Q: What does HSE give for CoAg3C6N6 in P-31m (remark: doubtful: it includes the strain energy of another functional's geometry)?
A: The enthalpy of formation is 0.34 eV/atom.